Calculations on an In atom (bonded to 5 O at 2.11 to 2.18 Å) in InGaZnO4 in a low-density amorphous state at 5.24 g/cm³ (defect-free quenched configuration #8) with r²SCAN (remark: such values missed their lab check, which had only other elements; a learned potential made the glass) yield a ¹¹⁵In quadrupolar coupling constant C_Q of 253 MHz and a quadrupolar asymmetry parameter η_Q of 0.48. With transition-state theory on HSE06-D3(BJ)//r²SCAN+rVV10, we obtain for MoOCl4 adsorbed on a full inhibitor layer of acetic acid (bound by AcOH + OH* → C2H3O2* + H2O; 5.4 per nm²), less one molecule per cell, on amorphous Al2O3 surface with an OH density of 7.2 nm⁻² (slab cell with a surface area of 1.11 nm²) (remark: not checked against measurements; one patch of a glass that a learned potential made; the reference layer relaxed to a lower form; the slab has a lower form; with estimated vibrations) an Arrhenius activation energy E_a,des for desorption of the intact molecule, T = 400 °C of 1.03 eV, a common logarithm of k_des in s⁻¹ for the molecularly adsorbed species leaving intact at 250 °C of 6.7, a common logarithm of k_des in s⁻¹ for the molecularly adsorbed species leaving intact at 400 °C of 9.0 and a common logarithm of k_des in s⁻¹ for the molecularly adsorbed species leaving intact at 550 °C of 10.4. With RPBE//rev-vdW-DF2, we obtain for Al(EtCp)(CH3)2 adsorbed on Al/Co-terminated CoAl(110) (remark: the same calculation in rev-vdW-DF2 missed its lab check; some starts fell apart, so it may be short-lived) an adsorption energy ΔE_ads (exothermic negative) of -0.40 eV and a formation energy relative to Al(s), CH4(g) and H2(g) of 8.94 eV. With ωB97M-V/SMD//B3LYP-D4, we obtain for the aqueous cleavage of the Si-N bond of Si(NH2)2-NH in the ring Si(NH2)2NH(SiH2NH) (a cluster model of silicon nitride) by HF with H3O⁺ (3 extra explicit H2O, [preassociated etchant] = 1 M, associative mechanism) (remark: this method missed its lab check; the change with temperature is unreliable; ωB97M-V's Si-N barriers are far below those from measured etch rates) a free energy of activation ΔG_act (80 °C, max. rise from reactants or any prior minimum) of 13.8 kJ/mol and a decadic logarithm of the Eyring–Polanyi rate per bond in s⁻¹ at 80 °C with the pre-formed etchant complex at 1 mol dm⁻³ of 10.8. Calculations on B at an interstitial site (B_i) in α-quartz SiO2 (charge +1, C1 symmetry, local vibrational mode: the 2nd highest of 3) with RPBE at r²SCAN's lattice (remark: its lab check passed, but had no case like this; the structure may be metastable in r2SCAN) yield a harmonic wavenumber of 1292 cm-1. Calculations on the ruthenium–osmium neutral-atom pair in isolation (lowest-energy electronic solution found, head-on encounter, energy as E_CM) with scalar-relativistic PBE0 (remark: not checked against measurements; lacks spin-orbit coupling, which matters here) yield an internuclear separation at closest approach for E = 1 eV of 1.707 Å, an internuclear separation at closest approach for E = 3 eV of 1.653 Å, an internuclear separation at closest approach for E = 10 eV of 1.536 Å, an internuclear separation at closest approach for E = 30 eV of 1.376 Å and an internuclear separation at closest approach for E = 100 eV of 1.162 Å. Calculations on a C atom (bonded to 2 H and 2 C, and to Ru of the surface) of intact adsorbed 3-hexyne on bare Ru(0001) (coverage 0.99 per nm²) with RPBE ΔSCF on r²SCAN+rVV10 geometries (remark: not checked against measurements) yield a core-level C 1s binding-energy shift (relative to C bonded to 2 H and 2 C in gaseous hexyne, after adding the adsorbate-free surface's work function) of -1.50 eV. With r²SCAN+rVV10, we obtain for a full inhibitor layer of CF3C2H4SH (bound by CF3C2H4SH → C3H4SF3* + ½ H2) on clean (110) facet of Mo (1.54 nm² supercell, coverage of 5.9 molecules/nm²) (remark: its electronic state is in doubt) a work function of 4.99 eV.